Sc2AsSe [R-3m, #166] was studied in DFT (r2SCAN), where its V/N equals 21 Å³/atom.

Within r²SCAN+U, YTi3O6 [Ia-3, #206] is found to have a V/N of 12 Å³/atom.

AgCuHgSiTe4 [I-4] was studied in r²SCAN+rVV10, where its V/N equals 29 Å³/atom.

CoMoTe4 [P3m1, #156] was studied in r²SCAN+rVV10, where its V/N equals 24 Å³/atom.